DFT results

Calculations on PrAu2Cd (space group Fm-3m) (+2.25% biaxial strain in the (001) plane) with GGA-PBEsol (remark: not the ground state) yield a ρ_calc of 12.45 g/cm^3, an average nearest-neighbor distance ⟨d_NN⟩ of 3.040 Å, a shortest Au–X distance (X in the first shell) of 3.040 Å, a longest Au bond length in the first coordination shell of 3.040 Å and an ε_zz (z normal to the (001) plane) of -2.970 %.
Calculations on Sr3Ti2SnO9 (space group P4/mmm, #123) (under uniaxial strain of -2.4% in the [001] direction, other dimensions fixed) with GGA-PBEsol yield a calculated band gap of 1.86 eV.